{"compound": "silicon substituting for aluminum at the metastable Σ5 (310)[001] symmetric tilt GB in θ-CuAl₂", "system": "0.91 nm² per solute atom", "method": "PBEsol", "remark": "not checked against measurements", "segregation energy from a substitutional site in bulk CuAl2 (negative if bound) (most stable site) [eV]": -0.32}
{"compound": "S substituting for Cu at the metastable form of the coincidence interface of Al-terminated θ-CuAl2(001) with Ta-terminated WC-type TaN(0001)", "system": "areal solute density 1/1.08 nm⁻², commensurate 3:15 surface cells, θ = 15°, ε(TaN) = 0.1%, -3.7%", "method": "r2SCAN", "remark": "not checked against measurements; an idealized interface, with no sites tried inside the TaN; the clean interface may be only metastable", "segregation energy from a substitutional site in bulk CuAl2 (negative if bound) (most stable site) [eV]": -1.71}